SnAgPd2 (110) (Fm-3m, #225), slab thickness = 4.5 Å by DFT-r2SCAN → work function 4.48 eV
HfZrTi2N4 (R-3m), (11-20) surface, 4.7 Å film by BLYP → work function 2.57 eV
TaYGe (100) (P4/nmm, #129), slab thickness = 10.0 Å by HSEsol+SOC → work function 3.87 eV
CuCoLa2O6 (11-20) (R-3, #148), slab thickness = 10.9 Å by BEEF-vdW → work function 5.57 eV
Bi2NbCaO8 (100) (Cmmm, #65), slab thickness = 10.4 Å by DFT-PBEsol → work function 6.77 eV
Ti5Si (10-10) (R32, #155), slab thickness = 7.2 Å by DFT-r2SCAN → work function 3.37 eV
SnIrRuMg (110) (F-43m, #216), slab thickness = 6.7 Å by DFT-PBEsol → work function 4.53 eV
Mg2Sr3 (110) (P4/mmm, #123), slab thickness = 11.8 Å by MS-PBEl → work function 2.64 eV
PdAl2 (Fm-3m), (110) surface, 6.2 Å film by DFT-HSE06 → work function 4.46 eV
Sr2MgZn (P4/mmm), (110) surface, 11.0 Å film by DFT-r2SCAN → work function 2.62 eV
Ta6W5Al (Immm), (001) surface, 13.6 Å film by DFT-HSE06 → work function 5.09 eV
AuAsTe (110) (Pnma, #62), slab thickness = 8.5 Å by DFT-HSE06 (remark: doubtful: this k-mesh is coarse for a metal) → work function 5.18 eV